First-principles data

reaction Ru(cod)(CO)3* → Ru(CO)3* + cod* on Ru(0001) precovered with 7.5 O per nm², 1.59 nm² cell, cod: 1,5-cyclooctadiene by harmonic transition-state theory on r²SCAN+rVV10//rev-vdW-DF2 (remark: the same calculation in rev-vdW-DF2 missed its lab check on clean surfaces' barriers; the barrier may be far too high, as the path may not begin at the reactant's lowest pose; only an estimate, as no saddle converged; may be too fast, as any rise to the separated fragments isn't counted) -> log10 of the reactive sticking coefficient at 300 °C, neglecting site blocking by the layer 0.0
the reaction MoOCl4* → MoCl4* + O* on Mo(110) precovered with 10.7 CO per nm², 1.12 nm² cell by harmonic transition-state theory on RPBE//rev-vdW-DF2 (remark: the layer rearranges into a higher form than its reference, and a lower one may exist; any barrier to entering the layer is left out; only an estimate, as no saddle converged) -> log10 of the reactive sticking coefficient at 300 °C, neglecting site blocking by the layer -29.7
surface reaction Rh(CH$_{2}$CHCH$_{2}$)$_{3}$_ads → Rh(CH$_{2}$CHCH$_{2}$)$_{2}$(CH$_{2}$CHCH)_ads + H_ads on Rh(111) with 1.9 × 10¹⁴ cm⁻² of preadsorbed CH$_{2}$CHCH$_{2}$, 1.57 nm² surface supercell by harmonic transition-state theory on optB88-vdW//rev-vdW-DF2 (remark: the same calculation in rev-vdW-DF2 missed its lab check on clean surfaces' barriers; the barrier may be far too high, as the path may not begin at the reactant's lowest pose; any barrier to entering the layer is left out; may be too fast, as any rise to the separated fragments isn't counted) -> log10 of the reactive sticking coefficient at 300 °C, neglecting site blocking by the layer 0.0
the reaction N2H4* → 2 NH2* on Ir(211) precovered with 1.6 (Cp) per nm², 1.82 nm² cell by harmonic transition-state theory on rev-vdW-DF2 (remark: this method missed its lab check on clean surfaces' barriers; any barrier to entering the layer is left out) -> log10 of the reactive sticking coefficient at 300 °C, neglecting site blocking by the layer 0.0
Pt(CH$_{2}$CHCH$_{2}$)$_{2}$(ads) → Pt(CH$_{2}$CHCH$_{2}$)(CH$_{2}$CHCH)(ads) + H(ads) on Si-terminated PtSi(011), axes b < a < c, at an I precoverage of 5.7 nm⁻², 1.58 nm² surface supercell by harmonic transition-state theory on r²SCAN+rVV10//rev-vdW-DF2 (remark: the same calculation in rev-vdW-DF2 missed its lab check on clean surfaces' barriers; only an estimate, as no saddle converged; may be too fast, as any rise to the separated fragments isn't counted) -> log10 of the reactive sticking coefficient at 300 °C, neglecting site blocking by the layer -7.4
elementary step SiHCl$_{3}$* → SiHCl$_{2}$* + Cl* on the Si termination of TaSi$_{2}$(10$\bar{1}$2) at 15.7 nm⁻² F precoverage, 1.53 nm² surface supercell by harmonic transition-state theory on rev-vdW-DF2 (remark: this method missed its lab check on clean surfaces' barriers; the layer has a lower arrangement that the search missed; the surface itself rearranges; counts from the reactant's rearranged layer; the top may be too high, as its layer is in a higher form than the reactant's; the search may have missed a lower arrangement of the layer; may include a further rebuilding of the surface; further bonds break past the saddle) -> log10 of the reactive sticking coefficient at 300 °C, neglecting site blocking by the layer -24.2
the reaction SiH2Cl2* → SiHCl2* + H* on Co/Si-terminated CoSi(100) precovered with 8.5 Cl per nm², 1.17 nm² cell by harmonic transition-state theory on RPBE//rev-vdW-DF2 (remark: the surface itself rearranges; getting through the layer probably has a higher barrier) -> log10 of the reactive sticking coefficient at 300 °C, neglecting site blocking by the layer -22.9
the reaction SiHCl3* → SiHCl2* + Cl* on Si-terminated NiSi2(111) precovered with 8.7 Cl per nm², 1.15 nm² cell by harmonic transition-state theory on RPBE//rev-vdW-DF2 (remark: the barrier may be too high, as the path starts above the reactants' lowest state; the surface itself rearranges; the layer rearranges into a higher form than its reference, and a lower one may exist) -> log10 of the reactive sticking coefficient at 300 °C, neglecting site blocking by the layer -44.7
reaction AlH3(N(CH3)3)* → AlH3* + N(CH3)3* on Al/Sc-terminated Al3Sc(111) precovered with 2.5 acac per nm², 2.03 nm² cell, acac: acetylacetonate by harmonic transition-state theory on RPBE//rev-vdW-DF2 (remark: the barrier may be too high, as the path starts above the reactants' lowest state; may be too fast, as any rise to the separated fragments isn't counted) -> log10 of the reactive sticking coefficient at 300 °C, neglecting site blocking by the layer -14.6